DFT results

Calculations on YCoGe2 (space group Cmcm) with r2SCAN yield a thermal expansion coefficient along the a axis at room temperature of 11.7 ppm/K, an axial thermal expansivity (1/b)(db/dT) at room temperature of 3.8 ppm/K and a linear thermal expansion coefficient along the c axis at room temperature of 16.0 ppm/K.